Simulation summary

| crystal | space group | system | method | remark | result |
|---|---|---|---|---|---|
| InSn | P4/mmm | (110) surface, 4.7 Å film | DFT (PBE) | - | E_surf 0.43 J/m² |
| TiZrS₃Se | P3m1 | indium replacing zirconium (InZr), 1-in-4 replacement | PET-OMat-S (machine-learned potential) | doubtful: it includes the strain energy of another functional's geometry | substitution energy 4.47 eV |
| In₄AlAs₅ | R3m | - | PET-OMAD-S+D3(BJ) (machine-learned potential) | - | incompressibility 62 GPa |
| TiGeSi | C2/c | (010) face, film thickness 4.2 Å | DFT (PBEsol) | - | density of electronic states g(E) within roughly 0.2 eV on either side of the Fermi level 0.771 states/eV per atom |